First-principles data

Within DFT-HSE06, O interstitial near the SiO2–Si(001) interface (0.4 Å into Si from interface 1, 2 Si bonds at q = +2, 2 Si bonds at q = -2) (remark: one site in one model; one charge is only metastable; includes a wider rearrangement of the stack; the defect moves or rebonds away from this site; its depth differs with its charge; this method missed its lab check) is found to have an energy of the +2/+1 charge transition level above the valence-band maximum of silicon of -0.09 eV, a separation of the Si conduction-band bottom from the +2/+1 charge-state transition level, E_CBM − ε of 1.22 eV, a Fermi level above the amorphous SiO2 VBM at which charge states +2 and +1 have equal formation energy of 3.51 eV, a trap depth below the conduction band of amorphous SiO2, +2/+1 transition of 3.97 eV, an energy of the +2/0 charge transition level above the valence-band maximum of silicon of -1.34 eV and a separation of the Si conduction-band bottom from the +2/0 charge-state transition level, E_CBM − ε of 2.46 eV.